DFT results

| Compound | Symmetry | Case | Functional | Result |
|---|---|---|---|---|
| ZrRuNiMg | F-43m | constrained to the ZrRuNiIn lattice | DFT (LDA) | magnetic moment 0.00 μ_B/atom |
| Ta₅W | P-3m1 | under 16 GPa | EAM (force field) | wavenumber of the lowest-lying optical phonon at the Brillouin zone centre (negative if imaginary) 90.53 cm^-1 |